Simulation summary

Within r2SCAN+rVV10 with HSE06 band edges, an oxygen dopant on a selenium site (O_{Se}) in Ge4SeS3 (space group #2) (an ordered alloy, with the pure elements as reservoirs) (remark: not checked against measurements) is found to have an E_form (E_F at midgap) of -1.43 eV and a lowest-formation-energy charge state at midgap of 0.00 e.
A lead dopant on a gallium site (Pb_{Ga}) in luzonite Ga3AlAs4 (space group #215) (an ordered alloy, with the pure elements as reservoirs) was studied in hybrid DFT (HSE06) (remark: not checked against measurements), where its E_form (E_F at midgap) equals 1.77 eV, its lowest-formation-energy charge state at midgap equals 1 e, its formation energy E_f of the defect with charge +1 for a Fermi level at the top of the valence band equals 0.94 eV, its formation energy E_f of the defect with charge 0 for a Fermi level at the top of the valence band equals 2.29 eV and its formation energy E_f of the defect with charge -1 for a Fermi level at the top of the valence band equals 3.95 eV.